Crystal, Space group, Method, Elastic stiffness c33 [GPa], Elastic stiffness c44 [GPa], ν_VRH
tetragonal SbH4I, No. 129, r2SCAN+D3(BJ), 25.48, 12.44, 0.280